Calculations on a Ca_Lu center in M'-type LuTaO4 with r²SCAN, against HSE06's band edges yield a defect's donor level, below the conduction-band bottom of 4.98 eV, a defect's acceptor level, above the valence-band top of 0.77 eV and a defect's deepest level, from the nearer band edge of 0.77 eV. Calculations on a H_i center in Ag4CdGe2S7 (space group Cc) with r²SCAN, against HSE06's band edges yield a defect's donor level, below the conduction-band bottom of 0.36 eV, a defect's deepest level, from the nearer band edge of 0.36 eV, a defect's acceptor level, above the valence-band top of 1.49 eV and a formation energy of interstitial H⁺ at the valence-band top of 0.14 eV. With r²SCAN, against HSE06's band edges, we obtain for P on S's site in In4GeS4 (space group Pa-3) a defect's donor level, below the conduction-band bottom of 0.89 eV, a defect's deepest level, from the nearer band edge of 0.89 eV and a dopant acceptor level above the valence-band top of 1.34 eV. With r²SCAN+rVV10, against HSE06's band edges, we obtain for an Os_Ta center in Ba3TaAs3O (space group Pnma) a defect's donor level, below the conduction-band bottom of 0.79 eV, a defect's acceptor level, above the valence-band top of 0.98 eV, a defect's deepest level, from the nearer band edge of 0.79 eV, a peak of the defect's emission of 0.59 eV and a defect's classical barrier to capture of 0.33 eV. Calculations on an Al_Ti center in Sr2Ti3O8 (space group C2/m) with r²SCAN, against HSE06's band edges yield a defect's donor level, below the conduction-band bottom of 3.32 eV, a defect's deepest level, from the nearer band edge of 1.17 eV and a defect's acceptor level, above the valence-band top of 1.17 eV. Calculations on interstitial Na in ZrSi2O6 (space group C2/c) with r²SCAN, against HSE06's band edges yield a defect's donor level, below the conduction-band bottom of 1.63 eV and a defect's deepest level, from the nearer band edge of 1.63 eV. With r²SCAN, against HSE06's band edges, we obtain for a H_i center in Pb2Pa2O7 (space group Cmmm) a defect's donor level, below the conduction-band bottom of 0.66 eV, a defect's deepest level, from the nearer band edge of 0.66 eV, a defect's acceptor level, above the valence-band top of 2.54 eV and a formation energy of interstitial H⁺ at the valence-band top of -1.09 eV. Calculations on a N_i center in CsBiHgSe3 (space group Cmcm) with r²SCAN+rVV10, against HSE06's band edges yield a defect's donor level, below the conduction-band bottom of 0.99 eV, a defect's acceptor level, above the valence-band top of 0.86 eV and a defect's deepest level, from the nearer band edge of 0.84 eV. With r²SCAN, against HSE06's band edges, we obtain for an As_i center in AgAsS (space group Pnma) a defect's donor level, below the conduction-band bottom of 0.48 eV, a defect's acceptor level, above the valence-band top of 0.45 eV and a defect's deepest level, from the nearer band edge of 0.15 eV. With r²SCAN, against HSE06's band edges, we obtain for a C_i center in Ca4GeN4 (space group P2_1/c) a defect's donor level, below the conduction-band bottom of 0.74 eV, a defect's acceptor level, above the valence-band top of 2.06 eV and a defect's deepest level, from the nearer band edge of 1.15 eV. Calculations on interstitial Li in HoSeBr (space group Pmmn) with a hydrogen-like model (on r²SCAN+rVV10's band mass) (remark: a hydrogen-like estimate; 4f levels left out) yield a defect's donor level, below the conduction-band bottom of 0.08 eV and a defect's deepest level, from the nearer band edge of 0.08 eV. With r²SCAN+rVV10, against HSE06's band edges, we obtain for a C_i center in Cu2In2Te3S (space group C2) a defect's donor level, below the conduction-band bottom of 0.89 eV and a defect's deepest level, from the nearer band edge of 0.10 eV. Calculations on interstitial H in Ca3SiO (space group Pnma) with a hydrogen-like model (on r²SCAN's band mass) (remark: a hydrogen-like estimate) yield a defect's donor level, below the conduction-band bottom of 0.00 eV and a defect's deepest level, from the nearer band edge of 0.00 eV. With r²SCAN, against HSE06's band edges, we obtain for a V_S center in Mg3ZnS4 (space group P-43m) a defect's donor level, below the conduction-band bottom of 1.91 eV, a defect's acceptor level, above the valence-band top of 3.92 eV and a defect's deepest level, from the nearer band edge of 1.91 eV. With a hydrogen-like model (on r²SCAN's band mass), we obtain for a P_i center in In4Sn3O12 (space group P-1) (remark: a hydrogen-like estimate) a defect's donor level, below the conduction-band bottom of 0.01 eV and a defect's deepest level, from the nearer band edge of 0.25 eV. Calculations on interstitial N in HfGe2O6 (space group C2/c) with r²SCAN, against HSE06's band edges yield a defect's donor level, below the conduction-band bottom of 3.40 eV, a defect's acceptor level, above the valence-band top of 3.03 eV and a defect's deepest level, from the nearer band edge of 2.94 eV.